Pb substituting for Ag (site 1 of 3) in Sr2Ag4SnGe3 (C222) (1 in 12) was studied in DFT-HSE06, where its density of states N(E) averaged over approximately E$_{F}$ ± 0.4 eV equals 0.313 states/eV per atom. Within DFT-r2SCAN, a neutral F vacancy in α-cristobalite BeF2 (P41212) (48-atom cell, Be-rich) is found to have an energy of formation of 2.15 eV. VCoSi (F$\bar{4}$3m) was studied in DFT-PBEsol, where its optical anisotropy Δn (n$_{e}$ − n$_{o}$) equals 0.000. Within DFT-r2SCAN, Sr$_{2}$AgPdNi$_{7}$Au (P$\bar{6}$m2) is found to have a density of states N(E) averaged over approximately E$_{F}$ ± 0.4 eV of 0.830 states/eV per atom, a spin polarization near the Fermi level of -63.45 %, a largest local magnetic moment (spin contribution) of 0.592 μ_B and a mixing energy relative to Sr$_{2}$AgPdAu$_{8}$ and Sr$_{2}$AgPdNi$_{8}$ in the P$\bar{6}$m2 structure of 16.44 meV per atom. Within DFT (LDA), a two-dimensional structure of RuS (P4/nmm) (1 layer) is found to have a density of states N(E) averaged over approximately E$_{F}$ ± 0.2 eV of 0.286 states/eV per atom. Within DFT-r2SCAN, Sr$_{2}$Au$_{2}$Bi (Cmmm) is found to have a formation energy of -0.89 eV per atom. Within DFT (LDA), a neutral Os-on-Li antisite defect (6-fold site) in Li$_{4}$OsH$_{6}$ (R$\bar{3}$c) (44-atom cell, from the pure elements) (remark: doubtful: it includes the strain energy of another functional's geometry) is found to have an energy of formation of 4.45 eV. Rb$_{2}$NaAs (P6$_{3}$/mmc) was studied in MACE-MPA-0 (machine-learned potential), where its V/N equals 37.3 Å³ per atom. Within DFT (LDA), a (1 0 0)-oriented SrIr$_{2}$Si$_{2}$ surface (I4/mmm) (8.2 Å film) (remark: doubtful: it includes the strain energy of another functional's geometry) is found to have a γ$_{surf}$ of 1.84 J m⁻². Cu on the Pd site in Fe$_{12}$PtPd$_{3}$ (Im$\bar{3}$m) (1 in 6) was studied in DFT-PBEsol, where its energy of substitution equals 0.24 eV. Within DD-RSH-CAM, Cr substituting for Sc in YScO3 (Pnma) (1 in 8) is found to have a calculated largest eigenvalue gap in the neighborhood of the Fermi level of 7.520 eV, a calculated ε(lowest unoccupied) − ε(highest occupied) of 7.520 eV, a total spin moment per cell of 3 μ_B and a largest local magnetic moment (spin contribution) of 2.676 μ_B. Measurements on YScO3 (amorphous) find a band gap of 6.0 eV (film). AgBSe$_{2}$ (P$\bar{1}$) was studied in PET-MAD-S 1.6+D3(BJ) (machine-learned potential) (remark: without LO-TO splitting), where its top zone-centre optical mode equals 855 cm^-1. Within WC, AuAgIn (I4mm) (remark: doubtful: it includes the strain energy of another functional's geometry) is found to have a formation energy of -0.07 eV per atom. Within DFT-HSE06, the (010) surface of V5Ni (Cmmm) (12.0 Å film) is found to have a calculated band-gap energy of 0.00 eV. Within PBEsol+DMFT, MnB$_{4}$ (Pnnm) is found to have a largest long-lived d-shell local moment in the paramagnetic state of 0.430 μ_B, a maximum equal-time d-shell moment of 1.787 μ_B and a quasiparticle mass renormalization of 1.845. Within DFT-r2SCAN, neutral interstitial C in HfTa$_{5}$C$_{6}$ (C2/m) (36-atom cell) is found to have a density of states N(E) averaged over approximately E$_{F}$ ± 0.4 eV of 0.260 states/eV per atom. Cs$_{4}$HF$_{3}$ (Pm$\bar{3}$m) was studied in DFT-HSE06, where its calculated largest eigenvalue gap in the neighborhood of the Fermi level equals 3.952 eV and its calculated ε(lowest unoccupied) − ε(highest occupied) equals 3.952 eV. Within DFT-HSE06, a (1 0 0)-oriented FrLiPo surface (P4/nmm) (7.7 Å film) is found to have a γ$_{surf}$ of 0.22 J m⁻². A neutral Pt monovacancy (6-fold site) in Sr$_{2}$CaPt$_{8}$Pd (C2/m) (36-atom cell, from the pure elements) was studied in DFT-r2SCAN, where its energy of formation equals 0.71 eV. Within DFT-HSE06, NiGa$_{2}$Al (P2$_{1}$/m) is found to have a density of states N(E) averaged over approximately E$_{F}$ ± 0.4 eV of 0.207 states/eV per atom. A two-dimensional structure of Bi$_{2}$Sb$_{4}$SeTe$_{8}$ (Cm) (2 layers) was studied in PBEsol+D3 (remark: doubtful), where its valence band maximum below the vacuum level equals 4.81 eV. Within DFT-HSE06, the (11-20) surface of Ti3Pt2NiSi3 (P3m1) (4.1 Å film) is found to have a calculated minimum direct energy gap of 0.432 eV. Within DFT-PBEsol, a neutral Rh interstitial in Lu4Rh7Ge6 (Im-3m) (34-atom cell, from the pure elements) is found to have an energy of formation of 2.79 eV. A neutral Mo interstitial in K2MoO3S (C2/m) (28-atom cell) was studied in DFT-PBEsol, where its calculated largest eigenvalue gap in the neighborhood of the Fermi level equals 1.218 eV and its calculated ε(lowest unoccupied) − ε(highest occupied) equals 0.400 eV. Y substituting for La (15-fold site) in La4Pd2Sn5 (C2/m) (1 in 12) was studied in r2SCAN+SOC (remark: doubtful: it includes the strain energy of another functional's geometry), where its energy of substitution equals 0.36 eV. LaCu$_{2}$GaSn (P4/nmm) was studied in rMS-RPBEl (remark: doubtful: it includes the strain energy of another functional's geometry), where its formation energy equals -0.53 eV per atom. LaScMn$_{6}$Rh$_{6}$P$_{8}$ (P$\bar{6}$m2) was studied in PET-OMat-S (machine-learned potential), where its Voigt–Reuss–Hill shear modulus equals 81.44 GPa, its Young's modulus (Voigt–Reuss–Hill average) equals 202.3 GPa, its C$_{11}$ equals 231.1 GPa, its C$_{12}$ equals 72.16 GPa, its C$_{13}$ equals 86.00 GPa and its C$_{33}$ equals 225.7 GPa. Co substituting for Pd in PtPd3In4 (R3) (1 in 12) was studied in DFT-PBEsol (remark: doubtful), where its density of states N(E) averaged over approximately E$_{F}$ ± 0.4 eV equals 0.368 states/eV per atom. Within v2-sregTM, a (0 0 1)-oriented Y$_{2}$Pt surface (Pnma) (17.4 Å film) is found to have a density of states N(E) averaged over approximately E$_{F}$ ± 0.4 eV of 0.962 states/eV per atom. A (001)-oriented film of NiCu$_{3}$ (about 13 Å thick ({10-10} on the underlying hexagonal axes), with Fe for the outermost Cu) was studied in DFT-HSE06, where its calculated band-gap energy equals 0.00 eV. Within vdW-DF2, Hg on the In site (site 6 of 7) in ordered In$_{0.875}$Ga$_{0.125}$As$_{0.75}$Sb$_{0.25}$ (Pm) (1 in 14) (remark: doubtful: it includes the strain energy of another functional's geometry) is found to have an energy of substitution of 1.45 eV. NaAg3ZrSeS3 (R3m) was studied in DFT-r2SCAN, where its K$_{0}$ equals 34 GPa.